Simulation summary

crystal & symmetry & case & theory & electron effective mass [m_e] \\
\hline
BeMgCdSSe$_{2}$ & Pmn2$_{1}$, #31 & 2 + 2 superlattice & HSE06 & 0.21 \\